Computed values

With DFT-HSE06, we obtain for Si on Sn's site in free-standing monolayer SnO (remark: the same atoms are lower as another defect; such sites, shapes and spins missed their lab check) a net spin moment (charge -2) of 0.0 μB, a distance from the Si atom to its nearest neighbour, O (charge -2) of 1.60 Å and a Bader charge of the Si atom (charge -2) of 3.28 e.
With DFT-HSE06, we obtain for H_i near the Al2O3/4H-SiC(0001) interface (2.5 Å into the 4H-SiC from interface 2, the C face, (000-1), of 4H-SiC against Al2O3, bonded to 1 C + 1 Si at charge +1, bonded to 1 C at charge -1) (remark: one site in one model) a net spin moment (charge state +1) of 0.00 μB, a length of the H atom's shortest bond, to C (charge state +1) of 1.103 Å and an intrinsic atomic orbital (IAO) charge of the H atom (charge state +1) of 0.12 e.
With DFT-HSE06, we obtain for a near-interface V_N–H defect in the Al2O3/GaN(0001) stack (depth 0.9 Å in the GaN, N-polar (000-1) face against Al2O3, interface 2) (remark: one site in one model; the passivant doesn't stay bonded at the defect) a net spin moment (charge state +4) of 0.00 μB, a length of the H atom's shortest bond, to N (charge state +4) of 1.024 Å and an intrinsic atomic orbital (IAO) charge of the H atom (charge state +4) of 0.30 e.
Calculations on P on Si's site with added H near the interface of nitrided SiO2 on the polar faces of 4H-SiC (5.8 Å inside 4H-SiC at interface 1 with nitrided SiO2 (Si face, (0001))) with DFT-HSE06 (remark: one site in one model; the passivant doesn't stay bonded at the defect) yield a net spin moment (charge state +2) of 0.00 μB.
Calculations on the system of one NO molecule and an unsupported graphene layer with a benzene-like C6 unit cut out and each of the 6 rim atoms functionalized with one H (chemisorbed) with RPBE-D3(0) on r2SCAN+rVV10 geometries (remark: bonds of the sheet break open; the molecule pulls one of the sheet's atoms from its place; one such state, which may not be the lowest) yield a net spin moment of 1 μB.
With DFT-HSE06, we obtain for a V_O–2H complex near the a-Al2O3/β-Ga2O3(-201) interface (depth 3.3 Å in β-Ga2O3 (from interface 1)) (remark: one site in one model) a net spin moment (charge state 0) of 0.00 μB.
With DFT-HSE06, we obtain for V_N defect in the interface region of Al2O3 on Al0.25Ga0.75N(0001) (interface 2: N-polar Al0.25Ga0.75N(000-1) against Al2O3, site 3.5 Å into Al0.25Ga0.75N with 4 Ga neighbours) (remark: one site in one model) a net spin moment (charge state +1) of 0.00 μB and a shortest distance across the vacancy, Ga-Ga (charge state +1) of 3.09 Å.
Calculations on one O2 molecule on free-standing monolayer 1H-MoS2 with a hole of one ring (three Mo and three S columns) (dissociated, chemisorbed) with rev-vdW-DF2 on r2SCAN+rVV10 geometries (remark: one such state, which may not be the lowest) yield a net spin moment of 2 μB.
With DFT-HSE06, we obtain for substitutional nitrogen (N_O) near the interface in an amorphous Al2O3-on-InGaZnO4 stack, both layers amorphous (6.6 Å from interface 2 in a-InGaZnO4, coordinated by 2 Ga, 1 In and 1 Zn) (remark: one site in one model) a net spin moment (charge state +4) of 1 μB, a length of the N atom's shortest bond, to O (charge state +4) of 1.334 Å, an intrinsic atomic orbital (IAO) charge of the N atom (charge state +4) of -0.01 e and a largest Hirshfeld spin of one atom, on N (charge state +4) of 0.50 μB.
With DFT-HSE06, we obtain for a-La2O3/a-SiO2 interface with a nearby oxygen vacancy (layer: amorphous SiO2, distance from interface 2: 5.8 Å, bonded atoms: 2 Si) (remark: one site in one model) a net spin moment (charge state +1) of 1 μB, a shortest distance across the vacancy, Si-Si (charge state +1) of 5.53 Å and a largest Hirshfeld spin of one atom, on Si (charge state +1) of 0.61 μB.
With rev-vdW-DF2 on r2SCAN+rVV10 geometries, we obtain for one He atom on free-standing pristine monolayer 1H-MoTe2 (in its well within the opening) a net spin moment of 0.00 μB, a size of the largest atomic moment that opposes the main one (in its PAW sphere) of 0.66 μB and a size of the largest atomic moment (in its PAW sphere) of 0.66 μB.
Calculations on an O vacancy near the interface of HfO2/SiO2 on Si(001) (model 2) (depth 2.0 Å into a-HfO2 from the second SiO2–HfO2 interface (interface 3), bonded to 3 Hf) with DFT-HSE06 (remark: one site in one model) yield a net spin moment (charge state +1) of 1 μB, a shortest distance across the vacancy, Hf-Hf (charge state +1) of 3.54 Å and a largest Hirshfeld spin of one atom, on Hf (charge state +1) of 0.38 μB.
Calculations on an N vacancy near the interface of pseudomorphic Al0.5Ga0.5N on GaN(0001) (GaN (0001) Ga-face against Al0.5Ga0.5N, interface 1, 4.2 Å into GaN, site bonded to 4 Ga) with DFT-HSE06 (remark: one site in one model) yield a net spin moment (charge state 0) of 1 μB, a shortest distance across the vacancy, Ga-Ga (charge state 0) of 2.93 Å and a largest Hirshfeld spin of one atom, on Ga (charge state 0) of 0.15 μB.
With DFT-HSE06, we obtain for a complex of one nitrogen vacancy and 2 fluorine atoms near the interface of Si3N4 on the polar surfaces of GaN (a-Si3N4/GaN(000-1) N-face, interface 2, 1.4 Å into the a-Si3N4) (remark: one site in one model) a net spin moment (charge state +1) of 0.00 μB.
With DFT-HSE06, we obtain for C on Ga's site with added H near the interface of SiO2 on the polar faces of GaN (depth 3.7 Å in the GaN, Ga-polar (0001) face against SiO2, interface 1) (remark: one site in one model; the passivant doesn't stay bonded at the defect) a net spin moment (charge state +2) of 0.00 μB.
With DFT-HSE06, we obtain for zinc interstitial close to the amorphous HfO2/amorphous In3GaZn2O8 interface (2.7 Å into the amorphous In3GaZn2O8 from interface 2, bonded to 4 O at charge +2) (remark: one site in one model) a net spin moment (charge state +2) of 0.00 μB, a length of the Zn atom's shortest bond, to O (charge state +2) of 1.944 Å and an intrinsic atomic orbital (IAO) charge of the Zn atom (charge state +2) of 1.51 e.
Calculations on an O vacancy with added F near the interface of amorphous SiO2 on β-Ga2O3(-201) (depth 1.0 Å in β-Ga2O3 (from interface 1)) with DFT-HSE06 (remark: one site in one model) yield a net spin moment (charge state +1) of 0.00 μB, a length of the F atom's shortest bond, to Ga (charge state +1) of 1.930 Å and an intrinsic atomic orbital (IAO) charge of the F atom (charge state +1) of -0.43 e.
Calculations on near-interface V_N, SiO2 on the polar faces of Al0.25Ga0.75N (5.8 Å deep in Al0.25Ga0.75N from interface 2, the N-polar (000-1) face of Al0.25Ga0.75N in contact with SiO2, coordinated by 2 Al and 2 Ga) with DFT-HSE06 (remark: one site in one model) yield a net spin moment (charge state +1) of 0.00 μB and a shortest distance across the vacancy, Ga-Ga (charge state +1) of 3.03 Å.
With DFT-HSE06, we obtain for hydrogen interstitial close to the amorphous ZrO2/amorphous Al2O3 interface (1.4 Å deep in the amorphous Al2O3 measured from interface #2, number of bonds: 1 to O for charge +1 e, 1 to Zr for charge -1 e) (remark: one site in one model; the H stays a proton, with its electrons on the stack's own atoms) a net spin moment (charge state 0) of 1 μB, a length of the H atom's shortest bond, to O (charge state 0) of 1.000 Å, an intrinsic atomic orbital (IAO) charge of the H atom (charge state 0) of 0.37 e and a largest Hirshfeld spin of one atom, on Zr (charge state 0) of 0.42 μB.
With HSE06+D3(BJ), we obtain for an O vacancy near the interface of amorphous Al2O3 on monolayer MoS2 (layer: amorphous Al2O3, distance from interface 2: 6.3 Å, bonded atoms: 3 Al) (remark: one site in one model) a net spin moment (charge state +1) of 1 μB, a shortest distance across the vacancy, Al-Al (charge state +1) of 2.95 Å and a largest Hirshfeld spin of one atom, on Al (charge state +1) of 0.37 μB.
With DFT-HSE06, we obtain for Fe on Ga's site with added H near the interface of amorphous SiO2 on amorphous InGaZnO4 (2.6 Å into the amorphous InGaZnO4 from interface 1) (remark: one site in one model) a net spin moment (charge state +1) of 5 μB and a largest Hirshfeld spin of one atom, on Fe (charge state +1) of 4.14 μB.
Calculations on As_Al near the Al2O3/In0.5Ga0.5As(001) heterointerface on the cation-terminated face (5.8 Å into the amorphous Al2O3 from interface 1, the upper cation-terminated (001) face of In0.5Ga0.5As against Al2O3, at a site bonded to 5 O) with DFT-HSE06 (remark: one site in one model) yield a net spin moment (charge state 0) of 0.00 μB, a length of the As atom's shortest bond, to O (charge state 0) of 1.803 Å and an intrinsic atomic orbital (IAO) charge of the As atom (charge state 0) of 1.36 e.
With DFT-HSE06, we obtain for a Si dangling bond (backed by three O) with B in place of the Si near the interface of SiO2 on Si0.5Ge0.5(001) strained to Si (at a depth of 3.2 Å in amorphous SiO2 from interface 2) (remark: one site in one model) a net spin moment (charge state 0) of 0.00 μB, a length of the B atom's shortest bond, to O (charge state 0) of 1.366 Å and an intrinsic atomic orbital (IAO) charge of the B atom (charge state 0) of 0.74 e.
With DFT-HSE06, we obtain for an O vacancy with added 2 H near the interface of SiO2 on Si(001) (model 3) (at a depth of 5.6 Å in amorphous SiO2 from interface 1) (remark: one site in one model; the passivant doesn't stay bonded at the defect; its rebonding leaves an atom further out short of a bond; the defect moves or rebonds away from this site) a net spin moment (charge state +4) of 0.00 μB.
Calculations on an O vacancy near the interface of amorphous Al2O3 on monolayer WSe2 (layer: amorphous Al2O3, distance from interface 2: 5.5 Å, bonded atoms: 3 Al) with HSE06+D3(BJ) (remark: one site in one model) yield a net spin moment (charge state 0) of 0.00 μB and a shortest distance across the vacancy, Al-Al (charge state 0) of 2.54 Å.
Calculations on an O dangling bond (backed by one Si) with added H near the interface of amorphous SiO2 on monolayer MoS2 (at a depth of 2.4 Å in amorphous SiO2 from interface 2) with HSE06+D3(BJ) (remark: one site in one model) yield a net spin moment (charge state 0) of 0.00 μB.
Calculations on an N vacancy with added 2 H near the interface of pseudomorphic Al0.25Ga0.75N on GaN(0001) (1.0 Å into the Al0.25Ga0.75N from interface 1, the Ga face, (0001), of GaN against Al0.25Ga0.75N) with DFT-HSE06 (remark: one site in one model) yield a net spin moment (charge state -1) of 0.00 μB.
Calculations on O vacancy close to the Ge(001)/HfO2 interface (1.2 Å into the amorphous HfO2 from interface 1, the upper (001) face of Ge against HfO2, at a site bonded to 1 Ge + 1 Hf) with DFT-HSE06 (remark: one site in one model) yield a net spin moment (charge state 0) of 0.00 μB and a shortest distance across the vacancy, Ge-Hf (charge state 0) of 3.47 Å.
With DFT-HSE06, we obtain for interstitial hydrogen near the interface of a HfO2/SiO2 stack on Si0.75Ge0.25(001) strained to the Si lattice (3.7 Å into the Si0.75Ge0.25 from interface 1, the upper (001) face of Si0.75Ge0.25 against SiO2, bonded to 2 Si at charge +1, bonded to 1 Si at charge -1) (remark: one site in one model) a net spin moment (charge state -1) of 0.00 μB, a length of the H atom's shortest bond, to Si (charge state -1) of 1.623 Å and an intrinsic atomic orbital (IAO) charge of the H atom (charge state -1) of -0.23 e.
Calculations on an adatom of Sn on free-standing monolayer InSe with DFT-HSE06 (remark: such sites, shapes and spins missed their lab check) yield a net spin moment (charge -1) of 1 μB, a distance from the Sn atom to its nearest neighbour, Se (charge -1) of 2.68 Å, a height of the Sn atom above the sheet's outer atomic plane (charge -1) of 2.09 Å and a Bader charge of the Sn atom (charge -1) of 0.51 e.
With DFT-HSE06, we obtain for interstitial H near the interface of Al2O3 on In-terminated InAs(001) (7.1 Å into the InAs from interface 1, the upper cation-terminated (001) face of InAs against Al2O3, bonded to 1 As at charge +1, bonded to 1 In at charge -1) (remark: one site in one model) a net spin moment (charge state +1) of 0.00 μB, a length of the H atom's shortest bond, to As (charge state +1) of 1.528 Å and an intrinsic atomic orbital (IAO) charge of the H atom (charge state +1) of -0.05 e.
With DFT-HSE06, we obtain for an N vacancy with added O near the interface of Al2SiO5 on GaN(0001) (1.5 Å into the GaN from interface 1, the Ga face, (0001), of GaN against Al2SiO5) (remark: one site in one model) a net spin moment (charge state 0) of 1 μB, a length of the O atom's shortest bond, to Ga (charge state 0) of 1.906 Å, an intrinsic atomic orbital (IAO) charge of the O atom (charge state 0) of -0.73 e and a largest Hirshfeld spin of one atom, on Ga (charge state 0) of 0.38 μB.